First-principles data

1. KZnVF<sub>6</sub> (Imma, no. 74): r²SCAN net moment 0.22 μB/atom